First-principles data

When GaIn3Sb2PAs (space group Pm) is calculated with MACE-MPA-0+D3(BJ) (machine-learned potential), the energy of mixing ΔE_mix (reference states: GaIn₃P₃As and GaIn₃Sb₃As, both in space group Pm) is 14.18 meV per atom.
We ran DFT-r2SCAN on monoclinic In₃GaSbP₂As (space group No. 8) and found that its energy of mixing ΔE_mix (reference states: GaIn₃P₃As and GaIn₃Sb₃As, both in space group Pm) is 32.34 meV per atom.